Simulation summary

Task: estimate the PBEsol on HSE06 geometries result for a substitutional vanadium impurity at the silicon site in 3C-carborundum (space group F-43m) (3C, charge state 0, spin-1/2, near-D2d point group) (remark: not a gapped ground state in this method).
Answer: summed spin population Σρ(C) 0.05 electrons, summed spin population Σρ(Si) 0.28 electrons and summed spin population Σρ(V) 0.67 electrons